First-principles data

According to r2SCAN, Au3GeBi2 in Imm2 has a mean Bader charge (Au) of -0.54 e, a mean Bader charge (Ge) of 0.48 e and a mean Bader charge (Bi) of 0.57 e. At the r2SCAN level, Ag4La2Ca3 in P-3m1 shows a mean Bader charge (Ca) of 1.25 e, a mean Bader charge (La) of 1.12 e and a mean Bader charge (Ag) of -1.50 e. At the r2SCAN level, Mg3Sc2Y3 in Immm shows a mean Bader charge (Y) of 0.76 e, a mean Bader charge (Sc) of 0.39 e and a mean Bader charge (Mg) of -1.02 e. According to r2SCAN, Pd3Zn8 in C2/m has a mean Bader charge (Pd) of -0.66 e and a mean Bader charge (Zn) of 0.25 e. According to r2SCAN, DyTiSi in P4/nmm has a mean Bader charge (Dy) of 1.38 e, a mean Bader charge (Ti) of 0.87 e and a mean Bader charge (Si) of -2.24 e. According to r2SCAN, Cu4Ni2Ca in I4/mmm has a mean Bader charge (Ca) of 1.33 e, a mean Bader charge (Ni) of -0.21 e and a mean Bader charge (Cu) of -0.23 e. According to r2SCAN, In3Ir2Sr3 in Cmcm has a mean Bader charge (Sr) of 1.33 e, a mean Bader charge (Ir) of -1.66 e and a mean Bader charge (In) of -0.22 e. At the r2SCAN level, Ga4CuPd3Y2 in P-4m2 shows a mean Bader charge (Y) of 1.79 e, a mean Bader charge (Pd) of -1.16 e, a mean Bader charge (Cu) of -0.34 e and a mean Bader charge (Ga) of 0.06 e. According to r2SCAN, ZnNi3La6 in P21/m has a mean Bader charge (La) of 0.92 e, a mean Bader charge (Ni) of -1.42 e and a mean Bader charge (Zn) of -1.28 e. At the r2SCAN level, InIrSr2 in Amm2 shows a mean Bader charge (Sr) of 1.30 e, a mean Bader charge (Ir) of -1.89 e and a mean Bader charge (In) of -0.71 e. According to r2SCAN, MnPt3Ge in P-1 has a mean Bader charge (Mn) of 1.06 e, a mean Bader charge (Pt) of -0.58 e and a mean Bader charge (Ge) of 0.68 e. At the r2SCAN+U+rVV10 level, MgMn2I6 in C2/m shows a mean Bader charge (Mg) of 1.68 e, a mean Bader charge (Mn) of 1.22 e and a mean Bader charge (I) of -0.68 e.